r2SCAN+rVV10 gives Y4SbAs2Te in P2/m, #10 an ε2^inter(3 eV) of 10 and an ε2^inter(5 eV) of 9.7.